First-principles data

| Compound | Space group | Theory | Remark | net spin moment [μ_B/atom] | measured |
|---|---|---|---|---|---|
| monoclinic samarium orthotantalate | P2/c | DFT-r2SCAN | 4f moments left out | 0.00 | - |
| cubic double perovskite barium zinc tungstate | - | r2SCANh | - | 0.00 | - |
| orthorhombic Cs$_2$Te$_2$ | Pbam | DFT-r2SCAN | - | 0.00 | - |
| B2 NiIn | - | DFT-r2SCAN | - | 0.00 | - |
| orthorhombic Ti$_6$TlBi | Amm2 | DFT-r2SCAN | - | 0.00 | - |
| orthorhombic HfMoSi | Pnma | DFT-r2SCAN | - | 0.00 | - |
| CuGa3As2Se2 | P-4m2 | DFT-r2SCAN | - | 0.00 | - |
| orthorhombic Dy$_3$GaS$_6$ | Cmc2$_1$ | r2SCAN+rVV10 | 4f moments left out | 0.00 | - |
| tetragonal SrPd$_4$Sb$_2$ | I4/mcm | r2SCAN+rVV10 | - | 0.00 | - |
| LaTa2SbO9 | Cmcm | r2SCAN+D4 | - | 0.00 | - |
| monoclinic Ta$_2$Te$_3$ | C2/m | rev-vdW-DF2 | - | 0.00 | - |
| tetragonal CsMg$_4$P$_3$ | P4/mmm | DFT-r2SCAN | - | 0.00 | - |
| orthorhombic ordered Sc$_{0.5}$In$_{0.5}$N | Pmc2$_1$ | DFT-r2SCAN | - | 0.00 | - |
| Ca3Zn3Te2O12 | Ia-3d | r2SCANh | - | 0.00 | - |
| SrCe2N3 | P63/mmc | DFT-r2SCAN | the magnetic order is undecided | 0.00 | - |
| rhombohedral NiPdF$_6$ | R$\bar{3}$ | r2SCAN+U | - | 0.25 | saturation moment per atom = 0.177 μB (LiSbF6 type, 4.2 K, magnetization vs 1/H) |
| hexagonal Hf$_2$TaInC$_2$ | P6$_3$/mmc | DFT-r2SCAN | - | 0.00 | - |
| trigonal Mg$_2$ZnP$_2$ | P3m1 | r2SCAN+rVV10 | - | 0.00 | - |
| Cr2(PO4)(P2O7) | C2/c | r2SCAN+U | the magnetic order is undecided | 0.31 | - |
| orthorhombic Fe$_2$CuGe$_2$ | Pmma | DFT-r2SCAN | - | 0.00 | - |
| cubic ordered Mg$_{0.75}$Zn$_{0.25}$O | Pm$\bar{3}$m | DFT-r2SCAN | - | 0.00 | - |
| orthorhombic ordered Mg$_{0.5}$Cd$_{0.5}$Se | Pna2$_1$ | r2SCAN+rVV10 | - | 0.00 | - |
| rhombohedral Li$_7$SbO$_6$ | R3 | DFT-r2SCAN | - | 0.00 | - |
| tetragonal KRh$_2$As$_2$ | I4/mmm | r2SCAN+rVV10 | - | 0.00 | - |